Simulation summary

formula	space group	theory	remark	result
Al3Ag2CuO6	C2/m	LDA	-	atomic volume 10.3 Å3/atom
AlOsO4	P2_1/c	CHGNet 0.3.0 (machine-learned potential)	without LO-TO splitting	ω_max(Γ) 617 cm^-1
Ga2Si4O11	P-1	evGW0@r2SCAN	-	calculated lowest direct band-gap energy E_dir 7.081 eV
PbHf3Ba4O12	P4/mmm	LDA	-	calculated lowest direct band-gap energy E_dir 1.592 eV